Simulation summary

r2SCAN meta-GGA predicts that the substitutional-interstitial Mn-N pair (Mn on the Cu site) in cubic Cu (space group Fm-3m) (108-atom host supercell) (remark: not checked against measurements) has a binding energy (of the most stable configuration found, positive if they attract) of 0.574 eV. RPBE on r2SCAN+rVV10 geometries predicts that lone Nb atom on a substrate-free pristine InSe single layer (remark: the same calculation in r2SCAN+rVV10 missed its lab check; a lower state that displaces an atom of the sheet isn't counted) has a binding energy (at its deepest site, against the free atom, positive if bound) of 3.07 eV. HSE06+rVV10 on r2SCAN+rVV10 geometries gives one nickel atom on an unsupported, defect-free monolayer of 1T-PtS2 (remark: the same calculation in r2SCAN+rVV10 missed its lab check) a binding energy (at its deepest site, against the free atom, positive if bound) of 1.80 eV. RPBE on rescaled r2SCAN geometries predicts that the B_i-N_i defect pair in cubic Al (space group Fm-3m) (108-atom host supercell) (remark: not checked against measurements; takes r2SCAN's k-mesh correction, which is too large for this functional) has a binding energy (of the most stable configuration found, positive if they attract) of 0.211 eV. RPBE on rev-vdW-DF2 geometries gives one Li atom on free-standing monolayer 1H-NbS2 with two S vacancies, one in each face and as close as they can be (remark: the same calculation in r2SCAN+rVV10 missed its lab check; a lower state that displaces an atom of the sheet isn't counted; a site away from the opening is lower) a binding energy (at its deepest site, against the free atom, positive if bound) of 3.29 eV and an energy relative to an adatom on the pristine sheet (at its deepest site) of 0.14 eV. HSE06+rVV10 on r2SCAN+rVV10 geometries predicts that one Fe atom on free-standing pristine monolayer GaSe (remark: the same calculation in r2SCAN+rVV10 missed its lab check) has a binding energy (at its deepest site, against the free atom, positive if bound) of 1.95 eV and an energy relative to the free atom (at the transition state for passing through) of -0.28 eV. r2SCAN+rVV10 gives Ni on free-standing graphene with a 21.8° tilt GB (5-7 defects) (remark: this method missed its lab check) a binding energy (at its deepest site, against the free atom, positive if bound) of 1.48 eV, an energy relative to the free atom (at the transition state for passing through) of 2.31 eV, an energy relative to bulk Ni (at its deepest site) of 3.37 eV, an energy relative to bulk Ni (at the transition state for passing through) of 7.16 eV, an energy relative to an adatom on the pristine sheet (at its deepest site) of -0.29 eV and an energy relative to an adatom on the pristine sheet (at the transition state for passing through) of 3.50 eV. RPBE on rescaled r2SCAN geometries gives the substitutional-interstitial Ti-O pair (Ti on the Mo site) in cubic Mo (space group Im-3m) (supercell of 108 sites, pair distance 3.53 Å, 2 shared host neighbours, O with 6 neighbouring Mo) (remark: not checked against measurements) a binding energy (positive if they attract) of 0.045 eV. rev-vdW-DF2 on r2SCAN+rVV10 geometries gives one Sc atom on unsupported monolayer h-BN with one missing B atom (remark: the same calculation in r2SCAN+rVV10 missed its lab check) a binding energy (at its deepest site, against the free atom, positive if bound) of 11.74 eV, an energy relative to the free atom (at the transition state for passing through) of -9.57 eV, an energy relative to an adatom on the pristine sheet (at its deepest site) of -11.21 eV and an energy relative to an adatom on the pristine sheet (at the transition state for passing through) of -9.03 eV. rev-vdW-DF2 on r2SCAN+rVV10 geometries gives lone iron atom on a free-standing one-layer 1H-MoS2 membrane with a top-side S vacancy dimer (remark: the same calculation in r2SCAN+rVV10 missed its lab check) a binding energy (at its deepest site, against the free atom, positive if bound) of 4.02 eV, an energy relative to the free atom (at the transition state for passing through) of -1.58 eV, an energy relative to an adatom on the pristine sheet (at its deepest site) of -1.74 eV and an energy relative to an adatom on the pristine sheet (at the transition state for passing through) of 0.70 eV. HSE06+rVV10 on r2SCAN+rVV10 geometries predicts that one Pt atom on a substrate-free 1T-TiS2 single layer with an isolated S vacancy in the upper atomic plane of S (remark: the same calculation in r2SCAN+rVV10 missed its lab check) has a binding energy (at its deepest site, against the free atom, positive if bound) of 5.07 eV, an energy relative to the free atom (at the transition state for passing through) of -3.01 eV, an energy relative to an adatom on the pristine sheet (at its deepest site) of -0.71 eV and an energy relative to an adatom on the pristine sheet (at the transition state for passing through) of 1.35 eV. r2SCAN+rVV10 predicts that single-atom W on a free-standing graphene monolayer with a 4-atom vacancy (central C + 3 first neighbours) (remark: this method missed its lab check) has a binding energy (at its deepest site, against the free atom, positive if bound) of 6.61 eV, an energy relative to bulk W (at its deepest site) of 1.75 eV and an energy relative to an adatom on the pristine sheet (at its deepest site) of -6.02 eV. rev-vdW-DF2 gives V/1H-NbS2 monolayer with one upper-face S monovacancy (one V atom, no substrate) (remark: the same calculation in r2SCAN+rVV10 missed its lab check) a binding energy (at its deepest site, against the free atom, positive if bound) of 5.27 eV, an energy relative to the free atom (at the transition state for passing through) of -3.42 eV, an energy relative to bulk V (at its deepest site) of 0.29 eV, an energy relative to bulk V (at the transition state for passing through) of 2.14 eV, an energy relative to an adatom on the pristine sheet (at its deepest site) of 0.64 eV and an energy relative to an adatom on the pristine sheet (at the transition state for passing through) of 2.49 eV. r2SCAN+rVV10 gives one Mo atom on a substrate-free 1T-PtSe2 single layer with an isolated Se vacancy in the upper atomic plane of Se (remark: this method missed its lab check; a lower state that displaces an atom of the sheet isn't counted) a binding energy (at its deepest site, against the free atom, positive if bound) of 4.21 eV, an energy relative to bulk Mo (at its deepest site) of 1.78 eV and an energy relative to an adatom on the pristine sheet (at its deepest site) of -2.60 eV. RPBE on r2SCAN+rVV10 geometries gives one Ta atom on suspended single-layer 1H-WS2 containing one W vacancy (remark: the same calculation in r2SCAN+rVV10 missed its lab check) a binding energy (at its deepest site, against the free atom, positive if bound) of 14.19 eV and an energy relative to an adatom on the pristine sheet (at its deepest site) of -12.65 eV. HSE06+rVV10 on r2SCAN+rVV10 geometries predicts that one Na atom on free-standing monolayer 1H-WSe2 with a vacancy of one W and three of its Se neighbours (cut from the upper face) (remark: the same calculation in r2SCAN+rVV10 missed its lab check) has a binding energy (at its deepest site, against the free atom, positive if bound) of 2.31 eV, an energy relative to the free atom (at the transition state for passing through) of -1.18 eV, an energy relative to an adatom on the pristine sheet (at its deepest site) of -1.58 eV and an energy relative to an adatom on the pristine sheet (at the transition state for passing through) of -0.44 eV.